Formula & Symmetry & Method & Density [g/cm3] & Energy of cohesion [eV atom⁻¹] & Fermi-level density of states [per eV per atom] \\
\hline
Ga1 Li2 Zn3 & R-3m & DFT (r2SCAN) & 4.94 & 1.94 & 0.265 \\